Simulation summary

[r2SCAN ΔSCF] monoclinic ZrO2, Cu incorporated on the Zr sublattice (CuZr), charge -3, atom: Zr with 7 O at 1.95 to 2.32 Å, 4.1 Å from the defect (remark: such values missed their lab check, which had only other elements): initial-state Zr 3d binding-energy shift with respect to the pristine crystal = -0.80 eV